Computed values

With PBEsol, we obtain for CsNa2TaS4 (I-42m) a bulk modulus of 22 GPa. With PBEsol, we obtain for Tl2CdZnF6 (P4/mmm) (remark: without LO-TO splitting) a highest zone-center phonon of 481 cm⁻¹.